DFT results

Calculations on orthorhombic K2Ni3S4 [Fddd] with r2SCAN+rVV10 yield a magnetic moment of 0.00 μB per atom.

Calculations on rhombohedral KIF2 [R-3m] with PBE yield a magnetic moment of 0.00 μB per atom.

With r2SCAN+U, we obtain for KV2F7 [I4/mmm] a magnetic moment of 0.00 μB per atom.

With r²SCAN, we obtain for trigonal Rb4Cu2Sb3Te8 [P-3m1] a magnetic moment of 0.00 μB per atom.